Computed values

We ran PBE on a 2D sheet of MoW3S2Se6 (under an in-plane biaxial strain of -1%) and found that its theoretical band gap is 1.61 eV. When WSe3 in P4/mbm is calculated with HSE06@PBE, the theoretical band gap is 0.87 eV. We ran PBE on ZrN in P6_3/mmc (+0.75% [11-20]/[0001] shear strain) and found that its theoretical band gap is 0.00 eV. Experimentally, unstrained ZrN (NaCl type, Fm-3m) has a band gap of 0 eV (a metal, no gap). We ran PBE0@PBE on Al3As2Sb in P3m1 ((0001) biaxial strain, ε = -0.5%) and found that its theoretical band gap is 1.76 eV.